We ran r²SCAN on CdHg2S5Sn2 (space group No. 160) and found that its formation energy is -0.33 eV/atom.

We ran r²SCAN on Hf3Mn2Ag (space group P4/mmm) and found that its formation energy is -0.04 eV/atom.